DFT results

[MACE-MPA-0 (machine-learned potential)] Na3TaNb2O9 (P-3m1): polycrystalline shear modulus in the Voigt-Reuss-Hill approximation = 97.68 GPa, polycrystalline Young's modulus (Hill) = 248.2 GPa, highest zone-center phonon frequency of the computed cell = 918.3 cm-1
[SevenNet-l3i5+D3(BJ) (machine-learned potential)] Mg3CdO4 (P-43m): polycrystalline shear modulus in the Voigt-Reuss-Hill approximation = 34.51 GPa, polycrystalline Young's modulus (Hill) = 93.95 GPa, highest zone-center phonon frequency of the computed cell = 525.6 cm-1, ΔE_mix vs. F-43m CdO and F-43m MgO = 9.097 meV/atom, Poisson's ratio (Voigt–Reuss–Hill average) = 0.361, v_L (polycrystal) = 6.329 km s⁻¹
[MACE-MPA-0 (machine-learned potential)] Ti4HfRuC2N4 (C2): polycrystalline shear modulus in the Voigt-Reuss-Hill approximation = 142.5 GPa, polycrystalline Young's modulus (Hill) = 353.7 GPa, highest zone-center phonon frequency of the computed cell = 617.6 cm-1, ΔE_mix vs. Imm2 Ti2HfCN2 and Imm2 Ti2RuCN2 = 8.462 meV/atom, Poisson's ratio (Voigt–Reuss–Hill average) = 0.241, v_L (polycrystal) = 7.393 km s⁻¹
[PET-OMAD-S+D3(BJ) (machine-learned potential)] Mg3I5Cl (P31m): polycrystalline shear modulus in the Voigt-Reuss-Hill approximation = 12.87 GPa, polycrystalline Young's modulus (Hill) = 32.07 GPa, highest zone-center phonon frequency of the computed cell = 283.9 cm-1, ΔE_mix vs. P-3m1 MgI2 and P-3m1 MgCl2 = 17.29 meV/atom, Poisson's ratio (Voigt–Reuss–Hill average) = 0.246
[DFT-PBEsol] Zn6P3IBr2 (P31m): polycrystalline shear modulus in the Voigt-Reuss-Hill approximation = 13.99 GPa, polycrystalline Young's modulus (Hill) = 36.52 GPa, highest zone-center phonon frequency of the computed cell = 392.4 cm-1, ΔE_mix vs. P3m1 Zn2PI and P3m1 Zn2PBr = -1.924 meV/atom, Poisson's ratio (Voigt–Reuss–Hill average) = 0.305
[PET-OMat-S (machine-learned potential)] Pt2Ni2SiGe3 (I4mm): polycrystalline shear modulus in the Voigt-Reuss-Hill approximation = 41.27 GPa, polycrystalline Young's modulus (Hill) = 112.7 GPa, highest zone-center phonon frequency of the computed cell = 297.9 cm-1, ΔE_mix vs. P4mm PtNiSi2 and P4mm PtNiGe2 = 8.444 meV/atom
[MACE-MPA-0 (machine-learned potential)] ordered InP0.2As0.8 (R3m): polycrystalline shear modulus in the Voigt-Reuss-Hill approximation = 21.93 GPa, polycrystalline Young's modulus (Hill) = 58.15 GPa, stiffness matrix element C11 = 91.73 GPa, stiffness matrix element C12 = 40.91 GPa, stiffness matrix element C13 = 34.40 GPa, stiffness matrix element C33 = 98.65 GPa
[DFT-PBE] rocksalt CdS: polycrystalline shear modulus in the Voigt-Reuss-Hill approximation = 33.42 GPa, polycrystalline Young's modulus (Hill) = 86.82 GPa, stiffness matrix element C11 = 118.0 GPa, stiffness matrix element C12 = 48.87 GPa, stiffness matrix element C44 = 32.70 GPa, Poisson's ratio (Voigt–Reuss–Hill average) = 0.299 [experiment: CdS (P63mc): shear modulus = 15 GPa, Young's modulus = 45 GPa; CdS (hexagonal, P63mc): Poisson's ratio = 0.38 (polycrystal, 293 K)]
[PET-OMAD-S (machine-learned potential)] Pd2Pt2Cd8MgZn3 (Fmm2): polycrystalline shear modulus in the Voigt-Reuss-Hill approximation = 40.27 GPa, polycrystalline Young's modulus (Hill) = 106.9 GPa, highest zone-center phonon frequency of the computed cell = 268.6 cm-1, ΔE_mix vs. Pmm2 PdPtCd4Zn2 and Pmm2 PdPtCd4Mg2 = -4.899 meV/atom
[PET-OMAD-S (machine-learned potential)] Cd2AsP3 (C2): polycrystalline shear modulus in the Voigt-Reuss-Hill approximation = 24.69 GPa, polycrystalline Young's modulus (Hill) = 63.18 GPa, highest zone-center phonon frequency of the computed cell = 442.6 cm-1, ΔE_mix vs. I4122 CdAs2 and I4122 CdP2 = 10.03 meV/atom, Poisson's ratio (Voigt–Reuss–Hill average) = 0.280, v_L (polycrystal) = 4.082 km s⁻¹
[MACE-MPA-0 (machine-learned potential)] LaYTaNbO8 (P2): polycrystalline shear modulus in the Voigt-Reuss-Hill approximation = 58.40 GPa, polycrystalline Young's modulus (Hill) = 153.4 GPa, highest zone-center phonon frequency of the computed cell = 756.5 cm-1, ΔE_mix vs. P2 LaYTa2O8 and P2 LaYNb2O8 = 0.740 meV/atom, Poisson's ratio (Voigt–Reuss–Hill average) = 0.314, v_L (polycrystal) = 5.754 km s⁻¹
[DFT-PBE] ordered Sn0.75Si0.25 (P-4m2): polycrystalline shear modulus in the Voigt-Reuss-Hill approximation = 25.72 GPa, polycrystalline Young's modulus (Hill) = 64.48 GPa, mixing enthalpy (reference states: Si and Sn, both in space group Fd-3m) = 111.3 meV/atom